harmonic transition-state theory on RPBE//rev-vdW-DF2 gives the reaction Ir(EtCp)(CO)2* → Ir(EtCp)(CO)* + CO* on Ir(111) precovered with 5.6 CO per nm² (1.61 nm² cell) (remark: may be too fast, as any rise to the separated fragments isn't counted; the reactant is unbound in this method, so this means little) a 200 °C forward rate constant, log10(k/s⁻¹) of 7.7, a 300 °C forward rate constant, log10(k/s⁻¹) of 8.5 and a 400 °C forward rate constant, log10(k/s⁻¹) of 9.1.

harmonic transition-state theory on r2SCAN+rVV10//rev-vdW-DF2 gives RhH(CO)₄(ads) → Rh(CO)₄(ads) + H(ads) on Rh(111) at a H precoverage of 9.9 nm⁻² (surface cell area 1.01 nm²) (remark: the same calculation in rev-vdW-DF2 missed its lab check on clean surfaces' barriers; an adsorbed state may be short-lived; it may split as it lands; the slab's lower magnetic state isn't used; may be too fast, as any rise to the separated fragments isn't counted) a 200 °C forward rate constant, log10(k/s⁻¹) of 13.0, a 300 °C forward rate constant, log10(k/s⁻¹) of 13.1 and a 400 °C forward rate constant, log10(k/s⁻¹) of 13.1.

harmonic transition-state theory on r2SCAN+rVV10//rev-vdW-DF2 predicts that the reaction HCOOH* → HCOO* + H* on Ru(0001) precovered with 0.6 cymene per nm² (1.59 nm² cell, cymene: p-cymene) (remark: the same calculation in rev-vdW-DF2 missed its lab check on clean surfaces' barriers) has a 200 °C forward rate constant, log10(k/s⁻¹) of 12.1, a 300 °C forward rate constant, log10(k/s⁻¹) of 12.3, a 400 °C forward rate constant, log10(k/s⁻¹) of 12.5 and a 300 °C reverse rate constant per site at unit coverages, log10(k/s⁻¹) of 1.3.

harmonic transition-state theory on r2SCAN+rVV10//rev-vdW-DF2 predicts that Si₂H₆* → 2 SiH₃* on Cp-precovered Mo(110) (2.3 Cp/nm²) (surface cell area 1.75 nm²) (remark: the same calculation in rev-vdW-DF2 missed its lab check on clean surfaces' barriers; an adsorbed state may be short-lived; it may split as it lands; the path may rise further; only an estimate, as no saddle converged) has a 200 °C forward rate constant, log10(k/s⁻¹) of 13.0, a 300 °C forward rate constant, log10(k/s⁻¹) of 12.8 and a 400 °C forward rate constant, log10(k/s⁻¹) of 12.7.